Calculated properties

| compound | system | functional | remark | Hf 4f7/2 BE (vs. E_vac, one-point calibration to experiment) [eV] |
|---|---|---|---|---|
| fluorinated (-111) facet of m-HfO2 (θ_F = 18.3 nm⁻²) | surface Hf atom (bonded to 5 F and 3 O; 1.8 Å below the surface's top heavy atom; one of 3 alike) | HSE06 ΔSCF on r2SCAN+rVV10 geometries | its lab check passed, but had no case like this; the surface is metastable, as it has a lower form; its calibration, in a metal, may not carry over; less sure for a transition metal in a compound | 24.70 |